Calculated properties

optB86b-vdW gives Si2CGe (space group Cm) (-1.5% biaxial strain in the (001) plane) a density of states within about 0.2 eV of the Fermi level of 0.347 states/eV per atom.